DFT-r2SCAN gives LiHf3N4 [I4/mmm] a transparency bandwidth above the lowest plasmon energy of 0.46 eV, a hyperbolic bandwidth of 0.27 eV, a CIELAB chroma of 22, a L* of 42, a color coordinate a* of 8 and a b* (yellowness/blueness) of -21.
DFT-r2SCAN predicts that Ba1 O6 Re2 [No. 55] has a transparency bandwidth above the lowest plasmon energy of 0.92 eV, a hyperbolic bandwidth of 0.96 eV, a CIELAB chroma of 57, a L* of 82, a color coordinate a* of -14 and a b* (yellowness/blueness) of 55.
DFT-r2SCAN predicts that V3C8O6 [P-31m] has a transparency bandwidth above the lowest plasmon energy of 0.42 eV, a hyperbolic bandwidth of 0.51 eV, a CIELAB chroma of 8, a L* of 47, a color coordinate a* of -7 and a b* (yellowness/blueness) of -4.
DFT-r2SCAN gives P2 S3 Tb5 [No. 71] a transparency bandwidth above the lowest plasmon energy of 0.04 eV, a hyperbolic bandwidth of 0.00 eV, a CIELAB chroma of 28, a L* of 41, a color coordinate a* of 25 and a b* (yellowness/blueness) of -13.
DFT-r2SCAN gives Sc5NbN6 [C2/m] a transparency bandwidth above the lowest plasmon energy of 0.00 eV, a hyperbolic bandwidth of 0.00 eV, a CIELAB chroma of 17, a L* of 43, a color coordinate a* of -4 and a b* (yellowness/blueness) of -17.
DFT-r2SCAN predicts that O6 Sr2 Ta1 Ti1 [No. 87] has a transparency bandwidth above the lowest plasmon energy of 2.99 eV, a hyperbolic bandwidth of 0.00 eV, a CIELAB chroma of 16, a L* of 25, a color coordinate a* of -5 and a b* (yellowness/blueness) of -16.
DFT-r2SCAN predicts that O12 Sr4 Ta3 V1 [No. 148] has a transparency bandwidth above the lowest plasmon energy of 0.00 eV, a hyperbolic bandwidth of 0.32 eV, a CIELAB chroma of 26, a L* of 37, a color coordinate a* of 17 and a b* (yellowness/blueness) of 19.
DFT-r2SCAN gives Na1 O3 W1 [No. 221] a transparency bandwidth above the lowest plasmon energy of 1.71 eV, a hyperbolic bandwidth of 0.00 eV, a CIELAB chroma of 91, a L* of 92, a color coordinate a* of -17 and a b* (yellowness/blueness) of 89.
r2SCAN+rVV10 gives Ag1 Mg1 Na1 Pd1 Sb2 [No. 25] a transparency bandwidth above the lowest plasmon energy of 0.00 eV, a hyperbolic bandwidth of 0.00 eV, a CIELAB chroma of 44, a L* of 51, a color coordinate a* of 39 and a b* (yellowness/blueness) of -19.
DFT-r2SCAN gives O4 Sr3 Y1 [No. 139] a transparency bandwidth above the lowest plasmon energy of 2.90 eV, a hyperbolic bandwidth of 0.00 eV, a CIELAB chroma of 77, a L* of 45, a color coordinate a* of 58 and a b* (yellowness/blueness) of 51.
DFT-r2SCAN predicts that Ba4 O4 Sr1 [No. 166] has a transparency bandwidth above the lowest plasmon energy of 1.94 eV, a hyperbolic bandwidth of 0.10 eV, a CIELAB chroma of 6, a L* of 33, a color coordinate a* of 6 and a b* (yellowness/blueness) of -1.
DFT-r2SCAN predicts that MgHfZrN3 [C2/m] has a transparency bandwidth above the lowest plasmon energy of 0.68 eV, a hyperbolic bandwidth of 0.00 eV, a CIELAB chroma of 26, a L* of 41, a color coordinate a* of 24 and a b* (yellowness/blueness) of -8.